RbTlMn2Br6 (rubidium thallium manganese bromide) (C2/c, no. 15) | r²SCAN+U+rVV10 | energy of formation -1.28 eV/atom
Cs2TlIBr2 (I4/mmm, no. 139) | r²SCAN+rVV10 | energy of formation -1.56 eV/atom
SeI2Br6 (C2/c, no. 15) | r²SCAN+rVV10 | energy of formation -0.05 eV/atom
SeS (selenium monosulfide) (Fddd, no. 70) | r²SCAN+rVV10 | energy of formation 0.13 eV/atom